trigonal Zn3HgCd2Te6 (space group P3m1, No. 156) was studied in MACE-MPA-0+D3(BJ) (machine-learned potential), where its Voigt–Reuss–Hill shear modulus equals 14.50 GPa, its Young's modulus E in the Hill approximation equals 39.30 GPa, its elastic stiffness coefficient c11 equals 65.97 GPa, its elastic stiffness coefficient c12 equals 38.74 GPa, its elastic stiffness coefficient c13 equals 29.63 GPa and its elastic stiffness coefficient c33 equals 80.05 GPa.
BiSb3S4Br4 (space group P1) was studied in HSE06+D3(BJ), where its volume per atom equals 25.7 Å³ per atom.
Within PET-OMat-S (machine-learned potential), trigonal Pb2Cu2ScCa (space group P-3m1, No. 164) (remark: without LO-TO splitting) is found to have a highest-frequency Γ mode without LO–TO splitting of 199 cm^-1.
Within DFT-HSE06, tetragonal Al2ZnW (space group I-4m2, No. 119) is found to have a bulk modulus of 158 GPa.
orthorhombic GeSi2 (space group Imma, No. 74) (at 6 GPa) was studied in DFT-r2SCAN, where its computed VBM–CBM gap equals 0.56 eV.
Within SOGGA, orthorhombic Hg4CdSe3Te2 (space group Imm2, No. 44) (+0.8% biaxial strain in the (001) plane) (remark: without LO-TO splitting) is found to have a highest-frequency Γ mode without LO–TO splitting of 172 cm^-1.
monoclinic Mg2Si2PSb3 (space group C2, No. 5) was studied in DFT-PBEsol, where its bulk modulus equals 52 GPa.
Within DFT-HSE06, hcp Ag (space group P63/mmc) (+2% biaxial strain in the (11-20) plane) is found to have a DOS within ~0.2 eV of E_F of 0.254 states/eV per atom, a mean Fermi speed of 14.66 10⁵ m/s, an E(ε) − E(0) of 4.237 meV per atom and a mean in-plane normal stress in the tension-positive convention of 1.976 GPa.
rhombohedral strontium metasilicate (space group R-3, No. 148) was studied in PBEsol+SOC, where its computed minimum direct band gap equals 5.371 eV.
Within DFT-HSE06, monoclinic Cs2SiS3 (space group C2/m, No. 12) (-2.25% uniaxial strain along [010]) is found to have a computed minimum direct band gap of 4.063 eV.
Within WC, rhombohedral BiLi2Rb (space group R3m, No. 160) is found to have a computed VBM–CBM gap of 0.00 eV.
tetragonal ZrScN2 (space group P4/mmm, No. 123) (-1.5% uniaxial strain along [110], other dimensions held) was studied in PET-OMAD-S (machine-learned potential), where its E(ε) − E(0) equals 4.093 meV per atom and its uniaxial stress σ (positive in tension) equals -7.869 GPa.